First-principles data

| Formula | Space group | System | Theory | Remark | Result |
|---|---|---|---|---|---|
| Mg4BeCdTe6 | Cm | - | GGA-PBEsol | - | hole mass (harmonic mean over directions) 0.430 m_e; shear modulus (Hill average) 14.02 GPa; Young's modulus (Hill average) 37.65 GPa; highest zone-centre vibration of the computed cell 420.1 cm⁻¹; energy of mixing from Be5CdTe6 and Mg5CdTe6 in the P31m structure 13.40 meV/atom; Poisson's ratio (Hill average) 0.343 |
| monoclinic ordered Sc0.25Ga0.25Al0.5N | P2/m, monoclinic | - | GGA-PBEsol | - | lowest optical phonon at the zone centre (negative if imaginary) 152.9 cm⁻¹; mean electronic relative permittivity 7.343; long-wavelength refractive index (mean over directions) 2.710 |
| monoclinic Sn3Ge3S3Te2Se | Cm, monoclinic | - | LAK | doubtful: it includes the strain energy of another functional's geometry | formation energy -0.18 eV/atom |
| rhombohedral PbBrI | R-3m, rhombohedral | (0001) in-plane biaxial strain of -1% | r2SCAN+D3(BJ) | without LO-TO splitting | highest zone-center phonon frequency 137 cm-1 |